Q: What does RPA, on RPBE's structures give for a (110)-oriented zircon LuO4V surface (sites: 1)?
A: The adsorption energy of OH in the RPA is 1.80 eV.

Task: estimate the RPA, on RPBE's structures result for the (10-10) surface of palladium bismuth telluride Pd2BiTe [P-6m2].
Answer: adsorption energy of OH in the RPA 0.87 eV

Task: estimate the RPA, on RPBE's structures result for the (001) surface of Pd2AgAl [P4/mmm].
Answer: adsorption energy of OH in the RPA 0.45 eV, adsorption energy of O in the RPA 1.28 eV and adsorption energy of O less that of OH in the RPA 0.83 eV

Task: estimate the RPA, on RPBE's structures result for a (11-20)-oriented intermetallic NbNiOs surface [P63/mmc].
Answer: adsorption energy of OH in the RPA -1.60 eV

Q: What does RPA, on RPBE's structures give for the (001) surface of La2TiPd9 [P4/mmm]?
A: The adsorption energy of OH in the RPA is -1.49 eV.